Simulation summary

ScAl3O6 (R3), +2.4% uniaxial strain along [0001]; rigid-ion Morse (force field); cell volume per atom: 9 Å^3/atom
In4AlN5 (R3m); PET-MAD-S 1.6 (machine-learned potential); elastic constant C44: 50.13 GPa
NbReS4 (P-6m2); DFT (r2SCAN); N(E) within ~0.2 eV of EF: 0.726 states/eV per atom
CdSiAs2 (R3m); PET-MAD-S 1.6 (machine-learned potential) (remark: without LO-TO splitting); highest optical phonon frequency at Γ: 434 cm⁻¹
Hf3TiO8 (Cmmm); DFT (r2SCAN) (remark: without LO-TO splitting); highest optical phonon frequency at Γ: 719 cm⁻¹
NaBa2Ta3O10 (P4/mmm); SevenNet-l3i5+D3(BJ) (machine-learned potential); cell volume per atom: 15 Å^3/atom
YInN2 (P4/mmm); DFT (PBEsol); elastic constant C44: 107.7 GPa
AgPdSn (I4/mmm); PET-OMat-S (machine-learned potential) (remark: without LO-TO splitting); highest optical phonon frequency at Γ: 177 cm⁻¹